Computed values

PET-MAD-S 1.6 (machine-learned potential) run on ZrTaB2 (R-3m, No. 166) finished: formation energy = -0.55 eV per atom
DFT (PBEsol) run on Hg3SeTe2 (I-4m2, No. 119) finished: formation energy = -0.14 eV per atom
DFT (PBEsol) run on WReS4 (Cm, No. 8), sheet, 1 layer (remark: doubtful: it includes the strain energy of another functional's geometry) finished: formation energy = -0.68 eV per atom
DFT (PBE) run on ordered W0.5Mo0.5S2 (Pmma, No. 51), sheet, 1 layer (remark: doubtful: it includes the strain energy of another functional's geometry) finished: formation energy = -0.87 eV per atom
DFT (LDA) run on RuAsP (Pmn21) (remark: doubtful: it includes the strain energy of another functional's geometry) finished: formation energy = -0.55 eV per atom
PET-OMat-S (machine-learned potential) run on Cd2Al5 (I4/mmm, No. 139) finished: formation energy = 0.10 eV per atom
DFT (PBEsol) run on Cs2CdHgCl6 (Fm-3m) finished: formation energy = -1.38 eV per atom
PBE+D3(BJ) run on 2H β-GaSe, sheet, 1 layer finished: formation energy = -0.51 eV per atom
DFT (PBEsol) run on AlIn5As4Sb2 (C222, No. 21) finished: formation energy = -0.17 eV per atom
rSCAN run on Pt6SiGe2 (P-6, No. 174) (remark: doubtful: it includes the strain energy of another functional's geometry) finished: formation energy = -0.44 eV per atom
PET-OMat-S (machine-learned potential) run on VCr2Ta3C6 (P3, No. 143) finished: formation energy = 0.04 eV per atom
rev-vdW-DF2 run on Pd2TeS3 (Pc) finished: formation energy = -0.33 eV per atom
DFT (LDA) run on ferroelectric LiNbO3 (R3c) (remark: doubtful: it includes the strain energy of another functional's geometry) finished: formation energy = -2.90 eV per atom [expt.: formation enthalpy -1338 kJ/mol]
DFT (PBEsol) run on HfTi2Nb3C6 (C2/m, No. 12) finished: formation energy = -0.81 eV per atom
LAK run on ordered ZrGe0.5Si0.5O4 (I-4, No. 82) (remark: doubtful: it includes the strain energy of another functional's geometry) finished: formation energy = -3.15 eV per atom
PBE+SOC run on SnPb2Ge3Se6, sheet (remark: doubtful: it includes the strain energy of another functional's geometry) finished: formation energy = -0.28 eV per atom